compound, space group, method, result
BaZnMoF7, P21/c, r²SCAN+U, Vzz(Ba) -5.29 ×10²¹ V/m²; EFG asymmetry (Ba) 0.82; unsigned quadrupole coupling constant (QCC) of Ba 30.2 MHz; highest ν_NQR(Ba) 16.7 MHz; Vzz(Zn) -4.02 ×10²¹ V/m²; EFG asymmetry (Zn) 0.31
Sr2InGaSe5, Cmc21, r²SCAN+rVV10, electron effective mass m* 0.38 m₀